Computed values

crystal & symmetry & case & method & result & experiment \\
\hline
cubic CuInCr$_{4}$S$_{8}$ & F-43m & - & r2SCAN & net spin moment 0.00 μB/atom & - \\
CaMg14ZnO16 & I4/mmm & - & HSE06 & E$_{form}$ -2.69 eV atom⁻¹ & - \\
Ga2SbAs & I-42d & - & r2SCAN+rVV10 & ρ$_{calc}$ 5.51 g/cm³; energy relative to the most stable decomposition products 17 meV per atom; cohesive energy of the solid 3.29 eV atom⁻¹ & - \\
cubic NiAsSe & P2$_{1}$3 & - & r2SCAN+rVV10 & rigidity modulus 65 GPa; elastic modulus 164 GPa & - \\
tetragonal Ca$_{5}$Se$_{4}$S & I-4m2 & - & HSEsol & net spin moment 0.00 μB/atom & - \\
tetragonal Zn$_{2}$TeSe & P-4m2 & - & r2SCAN's bands fitted to HSE06's (with spin-orbit coupling) & E$_{g}$ of the adopted band structure in HSE06 with spin-orbit interaction 1.73 eV & - \\
orthorhombic Ca$_{2}$LaCu$_{6}$ & Imma & - & r2SCAN & ρ$_{calc}$ 5.89 g/cm³; energy relative to the most stable decomposition products 28 meV per atom; cohesive energy of the solid 3.61 eV atom⁻¹; total density of states (TDOS) at E$_{F}$ 0.50 per eV per atom & - \\
Li2Ga2GeS6 & Fdd2 & - & DD-r2SCANH with spin-orbit coupling & calculated band-gap energy 4.36 eV & band gap 3.72 eV (orthorhombic, 80 K) \\
Sc4GaS3 & P63/mmc & spin-orbit: if heavy & anisotropic Eliashberg theory in r2SCAN & anisotropic Migdal–Eliashberg critical temperature T$_{c}$ (r²SCAN, SOC-corrected where applicable) 3.7 K & - \\
monoclinic Ag$_{2}$HgGeSe$_{2}$S$_{2}$ & C2 & - & HSE06 & calculated minimum vertical gap between the valence and conduction bands 0.93 eV & - \\
cubic ScHf$_{3}$N$_{4}$ & Pm-3m & - & r2SCAN & current spin polarization P (majority minus minority) 0.00 %; minimum plasma energy ħω_p over all directions 8.03 eV; free-carrier plasma frequency along the direction where it is highest 8.03 eV; electron mean free path–resistivity product λρ_0 8.3 10⁻¹⁶ Ω m²; resistivity times electron mean free path along the axis where the product is smallest 8.3 10⁻¹⁶ Ω m²; resistivity–mean free path product along the least favorable axis 8.3 10⁻¹⁶ Ω m² & - \\
NiGeSb & Pbca & - & r2SCAN+rVV10 & net spin moment 0.00 μB/atom & - \\